* InAl4P5 (R3m), -0.5% biaxial strain in the (0001) plane: PET-OMAD-S (machine-learned potential) lattice thermal conductivity at 300 K, averaged over x, y and z 29.20 W/(m K), κ_lat ⊥ c at 300 K 37.30 W/(m K), average κ_L at 300 K (isotopically pure) 29.23 W/(m K)